First-principles data

According to r2SCAN, purple gold (space group Fm-3m, #225) (fluorite phase, (111)[11-2] shear deformation with the remaining strain components free to relax) (remark: past the first instability in r2SCAN) has a shortest Al-Al distance (among the unstrained crystal's neighbours, at the highest stress) of 2.64 Å, a longest Al-Al distance (among the unstrained crystal's neighbours, at the highest stress) of 3.48 Å, a shortest Au-Al distance (among the unstrained crystal's neighbours, at the highest stress) of 2.58 Å and a longest Au-Al distance (among the unstrained crystal's neighbours, at the highest stress) of 2.75 Å.